DFT results

compound  symmetry  system  experimental value  functional  remark  result
monoclinic Li24Nb7TcO32  No. 8  -  -  r²SCAN  -  heat of formation -2.55 eV/atom
rutile-type iron(II) fluoride  -  -  FeF2 (amorphous): saturation moment per atom = 1.3 μB (film, approximate; saturated at high field, below 21 K, magnetization)  r²SCAN  -  net magnetic moment μ 0.00 μB per atom
BeAl2SiN4  Pmn21  (230) surface  -  r²SCAN  -  surface energy per unit area 2.33 J/m^2
monoclinic Sr16V7MoO32  No. 12  -  -  HSEsol  -  mean atomic volume 12.9 Å^3/atom
triclinic Bi17W3O34  No. 1  -  -  r²SCAN  -  mean atomic volume 16.2 Å^3/atom
tetragonal Sr4Sb2O  No. 107  (110) surface plane  -  the study of adsorption in HSE06 (starting from r2SCAN+rVV10's structures)  at this coverage  HSE06 ΔE_ads(H) 0.46 eV
orthorhombic Zr4InN2  No. 63  (110) surface plane  -  r²SCAN  -  surface energy per unit area 1.66 J/m^2
tetragonal AgCd2AlS4  No. 121  -  -  r²SCAN  -  heat of formation -0.87 eV/atom
Mg2ZnS3  Cc  -  -  r2SCAN+rVV10  -  heat of formation -1.41 eV/atom
AgNb8Mo3O30(O2)  P1  -  -  r²SCAN  the magnetic order is undecided  largest local moment 0.40 μB; saturation magnetization 0.02 T; magnetic energy difference ΔE = E_other − EFM (lowest-energy other order) 0.0 meV per magnetic atom
orthorhombic ZrMnGe2  No. 55  -  -  r²SCAN  -  computed E_gap 0.00 eV
beta-zinc pyrovanadate  No. 12  -  -  HSE  -  heat of formation -2.10 eV/atom
orthorhombic Cu16Cd8Sn7RuTe16S16  No. 42  (011) surface plane  -  r2SCAN+rVV10  -  surface energy per unit area 0.46 J/m^2
tetragonal ScAgSn2  No. 123  neutral vacancy on the tin sublattice, Sn-rich limit  -  r²SCAN  -  ΔEf 0.43 eV
Ti3Zn2N  P4132  (221) surface  -  r²SCAN  -  surface energy per unit area 2.07 J/m^2
HgGaSbTe  R3m  -  -  HSE  -  computed E_gap 0.22 eV
BaPdS2  Cmcm  -  -  r²SCAN  -  incompressibility 45 GPa
ilmenite-type manganese metastannate  -  -  -  r2SCAN+U+rVV10  -  ρ 6.14 g/cm^3; energy above the convex hull of competing phases -3 meV atom⁻¹
triclinic MnIn7V8O32  No. 2  -  -  HSE  -  computed E_gap 3.04 eV
Hf3TaRu4  P4/mmm  -  -  r²SCAN  -  net magnetic moment μ 0.00 μB per atom
orthorhombic In3SbTe2 (IST)  No. 71  (011) surface plane  -  RPBE  -  surface energy per unit area 0.16 J/m^2
tetragonal Zr3TiO8  No. 121  interstitial cobalt  -  the study of a defect (r2SCAN, against HSE06's band edges)  -  formation energy of the defect with the Fermi level at mid-gap, under growth conditions that favour it 1.21 eV; formation energy of the interstitial with the Fermi level at midgap, referenced to the pure element 1.21 eV
triclinic AgHf7O16  No. 1  (001) surface plane  -  r²SCAN  may be polar  surface energy per unit area 1.06 J/m^2
tetragonal CeCuAsH  No. 129  -  -  r²SCAN  -  mean atomic volume 16.0 Å^3/atom